Simulation summary

According to r2SCAN+rVV10, Mo(CO)6/r-SnO2(110) (clean) (molecular adsorption, coverage 0.78 nm⁻²) has a minimum O-Sn distance between adsorbate O and surface Sn of 2.46 Å, a maximum change in Mo–C bond length upon adsorption of -0.053 Å and a maximum change in C–O bond length upon adsorption of 0.017 Å.